Calculated properties

ωB97M-V//ωB97X-D3(BJ) gives the gas-phase ligand exchange MoCp2Cl2 + AlH3 → MoHCp2Cl + AlH2Cl (remark: not checked against measurements) a reaction enthalpy ΔH_r (298 K) of -115.9 kJ mol⁻¹, a Δ_rG(100 °C, 1 bar) of -117.6 kJ mol⁻¹, a Δ_rG(200 °C, 1 bar) of -118.0 kJ mol⁻¹, a Δ_rG(300 °C, 1 bar) of -118.4 kJ mol⁻¹ and a Δ_rG(400 °C, 1 bar) of -118.7 kJ mol⁻¹.